{"formula": "WScN₃", "sg": "P2₁/m", "xc": "DFT (r2SCAN)", "average vibrational frequency of the scandium atoms [cm-1]": 253, "average vibrational frequency of the tungsten atoms [cm-1]": 195, "average vibrational frequency of the nitrogen atoms [cm-1]": 541}
{"formula": "VMg₂BiO₆", "sg": "Cmcm", "case": "holes", "xc": "r2SCAN+SOC", "thermopower S with 1e+18 carriers/cm³ at 600 K [uV/K]": 750, "thermopower S with 1e+19 carriers/cm³ at 600 K [uV/K]": 551, "thermopower S with 1e+20 carriers/cm³ at 600 K [uV/K]": 353, "thermopower S with 1e+21 carriers/cm³ at 600 K [uV/K]": 161}
{"formula": "GaCuGeS₄", "sg": "I4̄", "xc": "DFT (r2SCAN)", "powder d_eff [pm/V]": 20.2, "maximum SHG coefficient d for parallel pump and harmonic polarizations [pm/V]": 27.6, "Miller's ratio [pm/V]": 0.092}
{"formula": "SnGeMoO₆", "sg": "P4₂nm", "xc": "DFT (r2SCAN)", "ω_max [cm-1]": 782, "⟨ω_ph⟩ [cm-1]": 395, "Θ_D from the first moment of the phonon DOS [K]": 757, "widest phononic band gap [cm-1]": 0, "ZPE [meV per atom]": 73.4, "gravimetric heat capacity at constant volume (298 K) [kJ/(kg K)]": 0.428}